Computed values

BaPtIn2 [Cmcm] by r²SCAN => lattice constant a 4.546 Å, lattice constant b 11.82 Å, lattice constant c 8.061 Å, density 8.621 g/cm³, mean distance to the nearest neighbour 2.906 Å, shortest distance between two atoms 2.792 Å
Ba₃BrInSe₄ [Fmmm, No. 69], Sb(Se) defect, 1/16 substitution by HSE06 => lattice constant a 12.47 Å, lattice constant b 12.45 Å, lattice constant c 15.07 Å, mean distance from the doped site to its nearest neighbour 2.707 Å, change in volume per atom 1.696 %
Ti2Ni3CuAl2 [P3m1], Ag substituting for Ni (next to 3 Al, 1 Cu, 3 Ni and 4 Ti), 1 in 12 by r²SCAN => lattice constant a 4.047 Å, lattice constant c 7.618 Å, mean distance from the doped site to its 11 nearest neighbours 2.649 Å, change in volume per atom 1.920 %
cubic gallium phosphide, Pt(Ga) defect, 1/27 substitution by r²SCAN => lattice constant a 5.448 Å, mean distance from the doped site to its 4 nearest neighbours 2.323 Å, change in volume per atom -0.214 %
Ga4AlP2As3 [Imm2] by r²SCAN => lattice constant a 3.947 Å, lattice constant b 3.948 Å, lattice constant c 27.92 Å
InB3P4 [P-4m2], Se substituting for P (next to 4 B), 12.5% Se by r²SCAN => lattice constant a 3.419 Å, lattice constant c 10.16 Å, mean distance from the doped site to its 4 nearest neighbours 2.184 Å, change in volume per atom 2.497 %
ScRhPt2 [P4/mmm] by r²SCAN => lattice constant a 3.924 Å, lattice constant c 3.999 Å
Al₃CoPd₂ [P4/mmm, No. 123], Ru(Co) defect, 1/4 substitution by r²SCAN => lattice constant a 2.930 Å, lattice constant c 9.391 Å, mean distance from the doped site to its 8 nearest neighbours 2.526 Å, change in volume per atom 1.037 %
O₄Sn₂Ti [P4₂/mbc, No. 135], Te(Ti) defect, 1/4 substitution by GGA-PBEsol => lattice constant a 8.518 Å, lattice constant c 6.138 Å, mean distance from the doped site to its 6 nearest neighbours 2.175 Å, change in volume per atom 4.743 %
α-Cl₃NY₂, Br(Cl) defect (3-fold site), 1/12 substitution by HSE06 => lattice constant a 12.91 Å, lattice constant b 6.715 Å, lattice constant c 6.111 Å, mean distance from the doped site to its 3 nearest neighbours 2.922 Å, change in volume per atom 0.978 %
In2AlBAs4 [Amm2], Ge substituting for B, 1 in 4 by r²SCAN => lattice constant a 4.069 Å, lattice constant b 8.046 Å, lattice constant c 11.58 Å, mean distance from the doped site to its 4 nearest neighbours 2.608 Å, change in volume per atom 3.017 %
Ca₂O₇Ru₂ [I4₁/amd, No. 141] by r²SCAN => lattice constant a 7.199 Å, lattice constant c 10.18 Å